Simulation summary

Compound & Case & Method & Magnetization M [μ_B/atom] & experiment \\
\hline
R-phase BiFeO$_3$ & (10$\bar{1}$0)-plane biaxial strain: +2%, cell clamped out of plane & AM05 & 0.00 & BiFeO3 (perovskite): saturation moment per atom = 0.01 μB (in a saturating field, 5 K, weak ferromagnetism of canted antiferromagnet, epitaxial film, SQUID magnetometry) \\